C15 YIr2 [Fd-3m], +0.5% biaxial strain in the (001) plane by PBEsol → D_calc 14.88 g cm⁻³, mean distance to the closest neighbouring atom 2.798 Å, distance from iridium to the closest atom in its first coordination shell 2.649 Å, d_max from Ir to its first coordination shell 2.662 Å, strain perpendicular to the (001) plane -0.525 %
CoPS4, atomically thin sheet by HSE03 → calculated smallest valence-to-conduction band gap at the same k-point 2.195 eV
CdZnS2 [Pmc2_1] by Stillinger-Weber (force field) → mean atomic volume 22.2 Å3/atom
Hf3TiO8 [I-42m], uniaxial strain ∥ [110]: -2.4% by PBE → direction-averaged hole mass m_h (harmonic mean) 1.746 mₑ, energy relative to the unstrained structure 0.170 meV atom⁻¹, uniaxial normal stress (compression negative) -0.708 GPa
W2MoVS8 [Pmm2], (010) plane strained biaxially by +0.75% by GFN1-xTB (tight binding) → average DOS within approximately ±0.4 eV of the Fermi level 0.398 states/eV per atom, energy relative to the unstrained structure 1.144 meV atom⁻¹, mean biaxial stress (tension positive) 1.310 GPa
Ag3ClBr2 [P-3m1] by PBE → elastic constant C33 48.41 GPa, elastic constant C44 8.38 GPa
ilmenite-type ZnGeO3 [R-3], -2% uniaxial strain along [1-100] by rigid-ion Morse (force field) → mean atomic volume 9.6 Å3/atom
BaLaCoO4 [Aea2] by PBE+U → heat of formation -2.73 eV atom⁻¹